First-principles data

Compound & Space group & Theory & K$_{0}$ [GPa] & lab value \\
\hline
hexagonal GaP & - & MACE-MPA-0 (machine-learned potential) & 81 & GaP (zincblende, F-43m): bulk modulus = 87.4 GPa (EXAFS) \\
GaB$_{2}$P$_{3}$ & I-4m2, No. 119 & PET-OMAD-S (machine-learned potential) & 127 & - \\